When L12-ordered CuAu$_3$ (111) with a hexagonal Ti (0001) overlayer is calculated with r²SCAN+rVV10, the work of separation per unit area is 4.35 J m⁻², the minimum interfacial distance is 2.76 Å and the V$_{CPD}$ is -0.303 eV. When α-BaCu$_2$Se$_2$ (101) with a cubic PbS (111) overlayer is calculated with r²SCAN+rVV10, the work of separation per unit area is 0.704 J m⁻², the minimum interfacial distance is 3.04 Å and the interface dipole is -1.14 eV. When F-43m CdS(110) on Ama2 Sr2SnS4(100), fit 2 is calculated with r²SCAN+rVV10, the work of separation per unit area is 0.777 J m⁻², the minimum interfacial distance is 2.60 Å and the interface dipole is 1.39 eV. We ran r²SCAN+rVV10 on cubic NaBr (100) with a trigonal SnS$_2$ (0001) overlayer and found that its work of separation per unit area is 0.193 J m⁻², its minimum interfacial distance is 3.29 Å and its interface dipole is -0.0885 eV. We ran r²SCAN+rVV10 on Pnma Co2Si(100) on F-43m BN(110), fit 2 (remark: this method failed a lab check: work of separation) and found that its work of separation per unit area is 2.28 J m⁻². We ran r²SCAN+rVV10 on tetragonal CaMoO$_4$ (101) with a hexagonal AlN (10$\bar{1}$0) overlayer, lattice match 2 and found that its work of separation per unit area is 1.29 J m⁻², its minimum interfacial distance is 1.82 Å and its interface dipole is 1.97 eV. When triclinic HfZrO$_4$ (110) [baddeleyite (110)] with an orthorhombic PbO (100) overlayer is calculated with r²SCAN+rVV10, the work of separation per unit area is 0.665 J m⁻², the minimum interfacial distance is 2.05 Å and the interface dipole is -0.935 eV. We ran r²SCAN+rVV10 on cubic ZnSe (110) with a trigonal SrMg$_2$N$_2$ (0001) overlayer and found that its work of separation per unit area is 0.654 J m⁻², its minimum interfacial distance is 1.91 Å and its interface dipole is -1.25 eV.